{"formula": "matlockite-type SrClF", "xc": "PBE0", "enthalpy of formation [eV per atom]": -3.44}